{"formula": "Nb3O12P2F", "sg": "P21/c", "xc": "HSE06", "theoretical band-gap energy [eV]": 3.9}
{"formula": "(130)-oriented Ta15C13 surface", "sg": "Immm", "xc": "PBEsol", "surface energy per unit area [J m-2]": 1.9}